[r2SCAN+U] orthorhombic AlVO₄B (Pnma): formation energy = -2.78 eV/atom
[DFT-r2SCAN] orthorhombic NbSr (Cmcm): formation energy = 0.83 eV/atom
[DFT-r2SCAN] monoclinic Mo₂GaCuO₈ (P2/c): formation energy = -1.89 eV/atom
[DFT-r2SCAN] trigonal CaSO₄ (P-3): formation energy = -2.27 eV/atom; vs observed: CaSO4 (anhydrous, Cmcm): formation enthalpy = -1432.7 kJ/mol (298 K)
[DFT-HSE06] orthorhombic Re₂LaKO₆ (Cmmm): formation energy = -2.06 eV/atom
[DFT-r2SCAN] orthorhombic CrSrO₂ (Cmcm): formation energy = -2.49 eV/atom
[DFT-r2SCAN] monoclinic Co₃Mg₃Sc₂ (P2₁/m): formation energy = -0.13 eV/atom
[DFT-r2SCAN] AlIrO3 (P21/c): formation energy = -1.98 eV/atom
[DFT-r2SCAN] orthorhombic TiGeRuO₆ (Cmm2): formation energy = -2.08 eV/atom
[r2SCAN+U] tetragonal VSr₃O₅ (P4/nbm): formation energy = -3.00 eV/atom
[r2SCAN+rVV10] tetragonal Y₂Sr₂CP₂ (I4/mmm): formation energy = -1.09 eV/atom
[DFT-r2SCAN] tetragonal SnZn₂Zr₂ (P4/mbm): formation energy = -0.39 eV/atom
[r2SCAN+rVV10] hexagonal WScP₂ (P6₃mc): formation energy = -0.94 eV/atom
[r2SCAN+U] B8 MnO: formation energy = -1.87 eV/atom; vs observed: MnO (cubic, Fm-3m): formation enthalpy = -385.1 kJ/mol (298 K)
[r2SCAN+rVV10] triclinic MoSnHfTe₆ (P1): formation energy = -0.44 eV/atom
[DFT-r2SCAN] CrIr2Ag (P4/mmm): formation energy = -0.14 eV/atom
[DFT-r2SCAN] triclinic SrTiO₅Te (P-1): formation energy = -2.54 eV/atom
[r2SCAN+U] orthorhombic NiGeWO₆ (Pnc2): formation energy = -1.86 eV/atom
[r2SCAN+U+rVV10] CoSbO3 (Pbcm): formation energy = -1.46 eV/atom
[DFT-r2SCAN] monoclinic AgTa₃Si (Cm): formation energy = -0.27 eV/atom
[DFT-r2SCAN] monoclinic Li₇O₂ (P2₁/m): formation energy = -1.25 eV/atom
[r2SCAN+rVV10] orthorhombic PAt₃O₄ (Cccm): formation energy = -0.92 eV/atom
[DFT-r2SCAN] orthorhombic KF (Amm2): formation energy = -2.69 eV/atom; vs observed: KF (Fm-3m): formation enthalpy = -569.5 kJ/mol (298 K)
[DFT-r2SCAN] orthorhombic PdMn₃Si (P2₁2₁2₁): formation energy = -0.32 eV/atom
[DFT-r2SCAN] Ag3Ge2 (C2/m): formation energy = 0.14 eV/atom
[r2SCAN+rVV10] orthorhombic ZrZn₃S₅ (Pmma): formation energy = -1.19 eV/atom
[DFT-r2SCAN] cubic Cu₃Ni (Pm-3m): formation energy = 0.03 eV/atom
[r2SCAN+rVV10] tetragonal SnCo₂Br₆ (I4mm): formation energy = -0.53 eV/atom
[r2SCAN+rVV10] ScSb3Te6 (P21/c): formation energy = -0.46 eV/atom
[r2SCAN+rVV10] monoclinic TiZr₂O₆ (P2₁/c): formation energy = -3.65 eV/atom
[r2SCAN+U] Ba6Ni3Sc2IrO18 (P3m1): formation energy = -2.37 eV/atom
[r2SCAN+U] Ca3Mo2O7 (Cc): formation energy = -2.74 eV/atom